DFT-PBE run on BaTiO2S [Pm] finished: transverse elastic wave velocity in the polycrystal = 2.526 km s⁻¹, θD^el = 316.4 K
MACE-MPA-0 (machine-learned potential) run on monoclinic Ti₂CrN₃ [No. 15] finished: transverse elastic wave velocity in the polycrystal = 4.600 km s⁻¹, θD^el = 730.5 K
MACE-MPA-0 (machine-learned potential) run on R8 Si (remark: doubtful: this method may have relaxed the cell to another structure than the given one) finished: transverse elastic wave velocity in the polycrystal = 4.439 km s⁻¹, θD^el = 552.6 K; vs expt.: Si (Fd-3m): transverse speed of sound 5.34 km/s; Si (diamond, Fd-3m): Debye temperature 645 K (300 K)
PBE+D3(BJ) run on cubic TiS₂ [No. 205] finished: transverse elastic wave velocity in the polycrystal = 3.279 km s⁻¹, θD^el = 423.0 K; vs expt.: TiS2 (P-3m1): Debye temperature 234 K (powder, calorimetric, from T^3 term, counting one atom per formula unit, low-temperature heat capacity)
PET-OMAD-S (machine-learned potential) run on ST12 Ge finished: transverse elastic wave velocity in the polycrystal = 2.425 km s⁻¹, θD^el = 293.7 K; vs expt.: Ge (Fd-3m): Debye temperature 374 K; Ge (cubic, Fd-3m): transverse speed of sound 3.207 km/s (0 K)
DFT-PBEsol run on orthorhombic MgMnSeTe [No. 25] (remark: not the ground state) finished: transverse elastic wave velocity in the polycrystal = 1.714 km s⁻¹, θD^el = 188.8 K
DFT-PBEsol run on InN [F-43m] finished: transverse elastic wave velocity in the polycrystal = 2.759 km s⁻¹, θD^el = 370.0 K; vs expt.: InN (P63mc): Debye temperature 660 K (calorimetric, fit over narrow temperature range, heat capacity Debye fit)
SevenNet-0 (machine-learned potential) run on orthorhombic ScGeSbTe₄ [No. 67] finished: transverse elastic wave velocity in the polycrystal = 1.873 km s⁻¹, θD^el = 197.9 K
DFT (r2SCAN) run on monoclinic Li₃Ag₅O₄ [No. 12] finished: transverse elastic wave velocity in the polycrystal = 1.360 km s⁻¹, θD^el = 187.1 K
DFT-PBEsol run on monoclinic Hf₂SiGeO₈ [No. 10] finished: transverse elastic wave velocity in the polycrystal = 4.019 km s⁻¹, θD^el = 608.5 K
DFT (r2SCAN) run on orthorhombic Ga₂PAs [No. 31] finished: transverse elastic wave velocity in the polycrystal = 3.332 km s⁻¹, θD^el = 395.5 K
DFT-PBE run on cubic MnPt₃ [No. 221], on the lattice of MnNi3 finished: transverse elastic wave velocity in the polycrystal = 3.327 km s⁻¹, θD^el = 495.9 K
optB88-vdW run on tetragonal Al₃PAs₂ [No. 119] finished: transverse elastic wave velocity in the polycrystal = 3.720 km s⁻¹, θD^el = 434.6 K
MACE-MPA-0 (machine-learned potential) run on trigonal ScCu₂GaO₄ [No. 162] finished: transverse elastic wave velocity in the polycrystal = 3.029 km s⁻¹, θD^el = 438.3 K
DFT-PBEsol run on orthorhombic Rh₃Cu [No. 47] finished: transverse elastic wave velocity in the polycrystal = 3.227 km s⁻¹, θD^el = 454.7 K
SevenNet-l3i5 (machine-learned potential) run on monoclinic Sn₂GeSiO₈ [No. 12] finished: transverse elastic wave velocity in the polycrystal = 4.125 km s⁻¹, θD^el = 620.3 K
DFT-PBE run on rhombohedral SbNiO₃ [No. 146] finished: transverse elastic wave velocity in the polycrystal = 2.938 km s⁻¹, θD^el = 428.7 K
PBE+D3(BJ) run on cubic GaSb [No. 216], on the lattice of InSb finished: transverse elastic wave velocity in the polycrystal = 2.241 km s⁻¹, θD^el = 222.8 K; vs expt.: unstrained GaSb (zincblende, F-43m): Debye temperature 266 K (300 K)
DFT-PBE run on tetragonal VHfCN [No. 123] finished: transverse elastic wave velocity in the polycrystal = 4.201 km s⁻¹, θD^el = 627.0 K
rev-vdW-DF2 run on wurtzite AlSb finished: transverse elastic wave velocity in the polycrystal = 2.587 km s⁻¹, θD^el = 276.3 K; vs expt.: AlSb (F-43m): transverse speed of sound 2.84 km/s; AlSb (zincblende, F-43m): Debye temperature 292 K (300 K)
DFT-PBEsol run on rocksalt HgTe finished: transverse elastic wave velocity in the polycrystal = 1.412 km s⁻¹, θD^el = 157.4 K; vs expt.: HgTe (zincblende, F-43m): Debye temperature 148 K (calorimetric, low-temperature limit)
DFT (LDA) run on tetragonal Al₂SbAs [No. 115] finished: transverse elastic wave velocity in the polycrystal = 2.939 km s⁻¹, θD^el = 330.3 K
DFT (LDA) run on orthorhombic SnSi₇ [No. 25] finished: transverse elastic wave velocity in the polycrystal = 4.336 km s⁻¹, θD^el = 518.4 K